First-principles data

r²SCAN+rVV10 run on TaAs2(20-1) (C2/m) on BaTiO3(010) (Amm2) finished: shortest film–substrate distance = 1.87 angstrom, interface dipole Δ = 1.59 eV
r²SCAN+rVV10 run on NbSi2(0001) (P6_222) on GeO2(10-10) (P3_121) finished: shortest film–substrate distance = 1.70 angstrom
r²SCAN+rVV10 run on Al(110) (Fm-3m) on Cu3NbS4(110) (P-43m), coincidence cell 3 finished: shortest film–substrate distance = 2.30 angstrom, interface dipole Δ = -0.164 eV
r²SCAN+rVV10 run on Au(111) (Fm-3m) on RbLuO2(10-14) (R-3m), coincidence cell 2 finished: shortest film–substrate distance = 2.31 angstrom, interface dipole Δ = 2.58 eV
r²SCAN+rVV10 run on TiAl(110) (P4/mmm) on SrBi2Ta2O9(100) (Cmc2_1) finished: shortest film–substrate distance = 1.75 angstrom, interface dipole Δ = -1.95 eV
r²SCAN+rVV10 run on Ga(100) (Cmce) on InSbS3(001) (Pnma) finished: shortest film–substrate distance = 2.47 angstrom, interface dipole Δ = 0.169 eV
r²SCAN+rVV10 run on R-3m PdCoO2(0001) on Pca21 HfO2(210) finished: shortest film–substrate distance = 1.95 angstrom, interface dipole Δ = 0.196 eV
r²SCAN+rVV10 run on Sr(10-11) (P6_3/mmc) on KZnF3(100) (Pm-3m) finished: shortest film–substrate distance = 2.46 angstrom, interface dipole Δ = 1.75 eV